DFT results

formula & space group & method & result \\
\hline
ZrRh4Zn2Si & P4/mmm & r2SCAN meta-GGA & nearest-neighbour Rh–Si distance 2.55 Å; nearest-neighbour Rh–Zn distance 2.55 Å; nearest-neighbour Zr–Rh distance 2.73 Å \\
C14H15N3 & Cc & r2SCAN+rVV10 & nearest-neighbour H–N distance 1.01 Å; nearest-neighbour C–H distance 1.08 Å; nearest-neighbour C–N distance 1.31 Å \\
YZrTe3 & P21/m & r2SCAN+rVV10 & nearest-neighbour Zr–Te distance 2.89 Å; nearest-neighbour Y–Te distance 3.07 Å \\
Sc2AgZn3 & Fmmm & r2SCAN meta-GGA & distance between nearest zinc atoms 2.50 Å; nearest-neighbour Ag–Zn distance 2.59 Å; nearest-neighbour Sc–Zn distance 2.95 Å; nearest-neighbour Sc–Ag distance 2.99 Å \\